Q: What does DFT (PBEsol) give for the point defect $\mathrm{Bi_{Hg}}$ (site 2 of 2) in Hg$_2$SiS$_4$ in I-4 (1 out of 10)?
A: The ΔE$_{sub}$ is 1.38 eV.

Task: estimate the hybrid DFT (HSE06) result for the point defect $\mathrm{Au_{Hg}}$ (10-fold site) in Ba$_3$Hg$_{10}$In in C2/m (1 out of 20).
Answer: ΔE$_{sub}$ -0.06 eV

Task: estimate the DFT (r2SCAN) result for the point defect $\mathrm{Ni_{Cu}}$ in AuCuIn in I4mm (1 out of 9).
Answer: ΔE$_{sub}$ 0.04 eV

Q: What does r²SCAN+SOC give for S substituting for Se in Hf4SnC2Se in P-6m2 (1 in 4) (remark: doubtful: it includes the strain energy of another functional's geometry)?
A: The ΔE$_{sub}$ is -0.72 eV.

Task: estimate the PET-OMat-S (machine-learned potential) result for the point defect $\mathrm{Cu_{Ag}}$ in RhCo$_3$PtAg in Cm (1 out of 6).
Answer: ΔE$_{sub}$ -0.53 eV

Task: estimate the r²SCAN+SOC result for the point defect $\mathrm{Ta_{Nb}}$ (site 1 of 2) in NbIr in Pmma (1 out of 12).
Answer: ΔE$_{sub}$ -0.14 eV

Task: estimate the BLYP result for the point defect $\mathrm{P_{N}}$ (site 2 of 4) in Sc$_5$Al$_3$N$_8$ in P2/m (1 out of 16) (remark: doubtful: it includes the strain energy of another functional's geometry).
Answer: ΔE$_{sub}$ 4.11 eV

Task: estimate the DFT (PBEsol) result for the point defect $\mathrm{In_{Au}}$ in BaAuGe in P6$_3$/mmc (1 out of 8) (remark: doubtful).
Answer: ΔE$_{sub}$ 0.14 eV

Task: estimate the r²SCAN+SOC result for P substituting for Si (site 5 of 7) in GeSi15 in R3 (1 in 30).
Answer: ΔE$_{sub}$ -0.04 eV

Q: What does DFT (r2SCAN) give for a B atom occupying a Be lattice site (B_Be) in BeAg2SnSe4 in I-42m (1 out of 4)?
A: The ΔE$_{sub}$ is 2.18 eV.

Q: What does rev-vdW-DF2 give for the point defect $\mathrm{K_{La}}$ (9-fold site) in La$_2$Pt$_2$Ge$_3$ in P2$_1$/m (1 out of 8) (remark: doubtful: it includes the strain energy of another functional's geometry)?
A: The ΔE$_{sub}$ is 2.34 eV.

Q: What does PET-MAD-S 1.6 (machine-learned potential) give for the point defect $\mathrm{Cl_{Te}}$ (site 1 of 2) in Sc$_8$Bi$_3$AsTe$_4$ in R-3m (1 out of 8)?
A: The ΔE$_{sub}$ is -0.26 eV.

Task: estimate the DFT (PBEsol) result for the point defect $\mathrm{Nb_{Hf}}$ in HfTiAg$_2$ in P4mm (1 out of 8).
Answer: ΔE$_{sub}$ 0.74 eV

Task: estimate the DFT (PBEsol) result for the point defect $\mathrm{Bi_{Cd}}$ in CdHg$_2$ZnS$_4$ in P3m1 (1 out of 4).
Answer: ΔE$_{sub}$ 2.05 eV

Q: What does DFT (r2SCAN) give for Li substituting for Ag (next to 8 Ag and 4 Au) in Au2Ag3 in I4/mmm (1 in 15)?
A: The ΔE$_{sub}$ is -0.72 eV.

Q: What does DFT (LDA) give for the point defect $\mathrm{Pt_{Pd}}$ in Ca$_3$Pd$_4$Al$_4$ in I-42m (1 out of 12) (remark: doubtful: it includes the strain energy of another functional's geometry)?
A: The ΔE$_{sub}$ is -0.59 eV.